Computed values

We ran PBEsol, for the best-conducting or the mean polarisation on TaTi (space group P4/nmm, tetragonal) (wavelength: 555, thickness: 200) (remark: above a zero of ε1 at 2.07 eV that is too damped to count) and found that its energy of the lowest plasmon for the best-conducting or the mean polarisation is 13.53 eV.